Simulation summary

Within DFT (PBEsol), In4AuSbAs4 (Imm2, no. 44) (remark: doubtful) is found to have a mixing enthalpy with respect to Imm2 In4AuSb5 and Imm2 In4AuAs5 of -15.70 meV atom⁻¹.